r2SCAN+D3(BJ)-ATM gives C2N4O4S3 in C2/c a heat of formation of 0.17 eV atom⁻¹.

DFT-PBEsol gives GaB2P2Sb in P3m1 a heat of formation of 0.04 eV atom⁻¹.

hybrid DFT (HSE06) gives Ti2IrGa3 in R-3m (remark: doubtful: it includes the strain energy of another functional's geometry) a heat of formation of -0.56 eV atom⁻¹.

optB86b-vdW gives Y4PdCu2Zn in R-3m (remark: doubtful: it includes the strain energy of another functional's geometry) a heat of formation of -0.46 eV atom⁻¹.

vdW-DF2 gives MgCoGe in P4/nmm a heat of formation of -0.14 eV atom⁻¹.

r2SCAN+D3(BJ) predicts that Nb2W2S7Se in P3m1 has a heat of formation of -1.06 eV atom⁻¹.

DFT-PBEsol gives CsSe3Cl in R3m a heat of formation of -0.43 eV atom⁻¹.

hybrid DFT (HSE06) predicts that Ga6In2N in Fm-3m (remark: doubtful: it includes the strain energy of another functional's geometry) has a heat of formation of 0.24 eV atom⁻¹.

DFT-PBEsol predicts that BaCaCu2As2 in P-3m1 has a heat of formation of -0.79 eV atom⁻¹.

r2SCAN+D3(BJ) gives C22H24O4 in P-1 a heat of formation of -0.19 eV atom⁻¹.

DFT (r2SCAN) gives CrMoP8 in C2 a heat of formation of -0.32 eV atom⁻¹.

MACE-MPA-0 (machine-learned potential) predicts that MnFeCo16 in C2/m has a heat of formation of 0.02 eV atom⁻¹.